Simulation summary

Q: What does transition-state theory on optB88-vdW//r2SCAN+rVV10 give for the reaction Ru(EtCp)(dmpd) → Ru(EtCp)* + dmpd* (Ru(EtCp)(dmpd) = (2,4-dimethylpentadienyl)(ethylcyclopentadienyl)ruthenium) on amorphous Ta2O5 with 4.7 OH/nm² (in-plane cell area 1.27 nm², pressure of the gas 10 Pa) (remark: r2SCAN+rVV10 missed its lab check on sticking probabilities; a lower path may exist; one patch of a glass that a learned potential made; the slab has a lower form; with estimated vibrations)?
A: The base-10 logarithm of the unimolecular rate constant from the adsorbed state in s⁻¹ at 250 °C is -12.5.

Task: estimate the transition-state theory on HSE06-D3(BJ)//r2SCAN+rVV10 result for the reaction [C2H3O2]* + Hf(NMe2)4 → NMe2* + [C2H3O2]Hf(NMe2)3 (Hf(NMe2)4 = tetrakis(dimethylamido)hafnium) at a full inhibitor layer of acetic acid (bound by AcOH + NH2* → C2H3O2* + NH3; 4.3 per nm²) on amorphous Si3N4 surface with 4.3 NH2 nm⁻² and 4.3 NH nm⁻² (in-plane cell area 1.16 nm², pressure of the gas 10 Pa) (remark: not checked against measurements; an unconfirmed saddle; its edge-sharing tetrahedra may be unusually reactive; one patch of a glass that a learned potential made; the slab has a lower form; with estimated vibrations).
Answer: base-10 logarithm of the unimolecular rate constant from the adsorbed state in s⁻¹ at 250 °C -9.4

Q: What does transition-state theory on optB88-vdW//r2SCAN+rVV10 give for the reaction WCl5 → WCl4* + Cl* at a full inhibitor layer of aniline (bound by aniline → C6H6N* + ½ H2; 4.5 per nm²) on clean TiN (100) facet (in-plane cell area 1.78 nm², pressure of the gas 10 Pa) (remark: not checked against measurements; from a constrained structure, not a true saddle; its electronic state is in doubt; the adsorbed precursor is ionized, so this holds only at about one per cell; the top may be a constrained point on the way into the layer; with estimated vibrations)?
A: The base-10 logarithm of the unimolecular rate constant from the adsorbed state in s⁻¹ at 400 °C is 0.8.

Q: What does transition-state theory on ωB97M-V//r2SCAN+rVV10 give for the reaction PH2(tBu) → C4H10P* + H* (by P-H scission, with the H going to the surface's O, opening one of the surface's Si-O bonds; PH2(tBu) = (tert-butyl)phosphine) on methylated amorphous SiO2 (a model of SiOCH), with 2.8 Si-CH3 and 1.4 OH per nm² (1.45 nm² cell, gas at 10 Pa) (remark: r2SCAN+rVV10 missed its lab check on sticking probabilities; one patch of a glass that a learned potential made; the slab may have a lower form; with estimated vibrations)?
A: The base-10 logarithm of the unimolecular rate constant from the adsorbed state in s⁻¹ at 250 °C is -18.9.

Task: estimate the transition-state theory on optB88-vdW//r2SCAN+rVV10 result for the reaction [C2H5O]* + Ru(EtCp)2 → EtCp* + [C2H5O]Ru(EtCp) (Ru(EtCp)2 = bis(ethylcyclopentadienyl)ruthenium) at a full inhibitor layer of ethanol (bound by EtOH → C2H5O* + ½ H2; 5.9 per nm²), less one molecule per cell, on bare Mo(110) (1.54 nm² cell, gas at 10 Pa) (remark: not checked against measurements; a lower path may exist; from a constrained structure, not a true saddle; the reference layer relaxed to a lower form; with estimated vibrations).
Answer: base-10 logarithm of the unimolecular rate constant from the adsorbed state in s⁻¹ at 250 °C -27.0

Q: What does transition-state theory on rev-vdW-DF2//r2SCAN+rVV10 give for the reaction Ru(tmm)(CO)3 → Ru(tmm)(CO)2* + CO (Ru(tmm)(CO)3 = tricarbonyl(trimethylenemethane)ruthenium) at a full inhibitor layer of butylphosphonic acid (bound by BuPO3H2 + OH* → PC4H10O3* + H2O; 4.5 per nm²), less one molecule per cell, on hydroxylated monoclinic ZrO2(-111) with 4.5 bridging OH nm⁻² (in-plane cell area 1.33 nm², pressure of the gas 10 Pa) (remark: not checked against measurements; a surface atom is drawn up, over an unknown barrier; from a constrained structure, not a true saddle; the reference layer relaxed to a lower form; with estimated vibrations)?
A: The base-10 logarithm of the unimolecular rate constant from the adsorbed state in s⁻¹ at 250 °C is -49.0.

Task: estimate the transition-state theory on rev-vdW-DF2//r2SCAN+rVV10 result for the reaction [I]* + HfCl4 → Cl* + [I]HfCl3* at a full inhibitor layer of iodoethane (bound by EtI → C2H5* + I*; 1.7 per nm²), less one molecule per cell, on amorphous HfO2 with 6.7 OH/nm² (in-plane cell area 1.19 nm², pressure of the gas 10 Pa) (remark: not checked against measurements; one patch of a glass that a learned potential made; with estimated vibrations).
Answer: base-10 logarithm of the unimolecular rate constant from the adsorbed state in s⁻¹ at 250 °C -4.8

Task: estimate the transition-state theory on rev-vdW-DF2//r2SCAN+rVV10 result for the reaction MoCl5 → MoCl4* + Cl* at a full inhibitor layer of C6H6 (bound by C6H6 → C6H5* + ½ H2; 2.7 per nm²), less one molecule per cell, on pristine W(110) (in-plane cell area 1.48 nm², pressure of the gas 10 Pa) (remark: not checked against measurements; from a constrained structure, not a true saddle; its electronic state is in doubt; with estimated vibrations).
Answer: base-10 logarithm of the unimolecular rate constant from the adsorbed state in s⁻¹ at 400 °C 10.6

Q: What does transition-state theory on optB88-vdW//r2SCAN+rVV10 give for the reaction HfCp(NMe2)3 → Hf(NMe2)3* + C5H5* (HfCp(NMe2)3 = (cyclopentadienyl)tris(dimethylamido)hafnium) on Ru(0001), with a full layer of H in fcc hollows (1.01 nm² cell, gas at 10 Pa) (remark: r2SCAN+rVV10 missed its lab check on sticking probabilities; a lower, reacted state exists; another reaction may be faster; crowded by its periodic images; with estimated vibrations)?
A: The base-10 logarithm of the unimolecular rate constant from the adsorbed state in s⁻¹ at 250 °C is -4.1.

Task: estimate the transition-state theory on rev-vdW-DF2//r2SCAN+rVV10 result for the reaction O-H* + MoO2Cl2 → O-MoO2Cl* + HCl at a full inhibitor layer of 1,2-ethanedithiol (bound by ethanedithiol + OH* → C2H5S2* + H2O; 2.7 per nm²), less one molecule per cell, on amorphous Al2O3 with 7.2 OH per nm² (1.11 nm² cell, gas at 10 Pa) (remark: not checked against measurements; one patch of a glass that a learned potential made; the slab has a lower form; with estimated vibrations).
Answer: base-10 logarithm of the unimolecular rate constant from the adsorbed state in s⁻¹ at 400 °C 5.5

Q: What does transition-state theory on HSE06-D3(BJ)//r2SCAN+rVV10 give for the reaction Si-H* + MoO2Cl2 → Si-Cl* + MoHO2Cl on 4H-SiC(0001):H (one Si–H bond per topmost Si) (in-plane cell area 0.98 nm², pressure of the gas 10 Pa) (remark: r2SCAN+rVV10 missed its lab check on sticking probabilities; on the hexagonally stacked one of this polytype's two terraces; with estimated vibrations)?
A: The base-10 logarithm of the unimolecular rate constant from the adsorbed state in s⁻¹ at 250 °C is -2.5.

Q: What does transition-state theory on optB88-vdW//r2SCAN+rVV10 give for the reaction HfCl4 → HfCl3* + Cl* at a full inhibitor layer of aniline (bound by aniline → C6H6N* + H*; 4.5 per nm²), less one molecule per cell, on bare C54-TiSi2(001) slab (in-plane cell area 1.57 nm², pressure of the gas 10 Pa) (remark: not checked against measurements; from a constrained structure, not a true saddle; the inhibitors move aside, over an unknown barrier; the slab has a lower form; the top may be a constrained point on the way into the layer; with estimated vibrations)?
A: The base-10 logarithm of the unimolecular rate constant from the adsorbed state in s⁻¹ at 250 °C is 5.3.

Q: What does transition-state theory on optB88-vdW//r2SCAN+rVV10 give for the reaction Hf(NEtMe)4 → Hf(NEtMe)3* + NEtMe* (Hf(NEtMe)4 = tetrakis(ethylmethylamido)hafnium) at a full inhibitor layer of butanethiol (bound by BuSH → C4H9S* + ½ H2; 6.1 per nm²) on pristine Cu(111) (in-plane cell area 1.48 nm², pressure of the gas 10 Pa) (remark: not checked against measurements; a higher saddle may lie on the way; a surface atom is drawn up, over an unknown barrier; from a constrained structure, not a true saddle; includes a rearrangement of the surface; the top may be a constrained point on the way into the layer; with estimated vibrations)?
A: The base-10 logarithm of the unimolecular rate constant from the adsorbed state in s⁻¹ at 250 °C is -9.6.

Task: estimate the transition-state theory on HSE06-D3(BJ)//r2SCAN+rVV10 result for the reaction O-H* + HfCp2Cl2 → O-Hf(C5H5)Cl2* + CpH (HfCp2Cl2 = dichlorobis(cyclopentadienyl)hafnium) on Cu2O(100) with 5.6 bridging OH per nm² (a model of copper's native oxide) (1.43 nm² cell, gas at 10 Pa) (remark: r2SCAN+rVV10 missed its lab check on sticking probabilities; with estimated vibrations).
Answer: base-10 logarithm of the unimolecular rate constant from the adsorbed state in s⁻¹ at 250 °C -0.8